DFT results

monoclinic HfO2, Sc_Hf–Sc_Hf pair, charge 0 by r2SCAN => q_Bader(O) for one atom 3.0 Å from the defect center (higher of 2 distinct values at this distance) -1.30 e, Bader charge of one O atom 3.1 Å from the defect center -0.74 e, Bader charge of one O atom 3.2 Å from the defect center -1.30 e, Bader charge of one Hf atom 3.4 Å from the defect center 2.64 e, Bader charge of one O atom 3.8 Å from the defect center -1.34 e, Bader charge of one O atom 3.9 Å from the defect center -1.35 e
pristine copper (111) substrate, O atom (in C4H10AlO; bonded to C and Al, and to Cu of the surface) of the adsorbed product of the step AlMe2(OiPr) → AlMe(OiPr)* + Me*, coverage 1.14 per nm² by r2SCAN on r2SCAN+rVV10 geometries (remark: the product may have lower forms) => atoms-in-molecules (AIM) charge on O in the ground state -1.35 e, Bader charge on O in the core-hole state, including the charge of the hole -0.81 e, Bader electron gain ΔN of the adsorbate in response to core ionization (overestimates the transferred charge) 0.55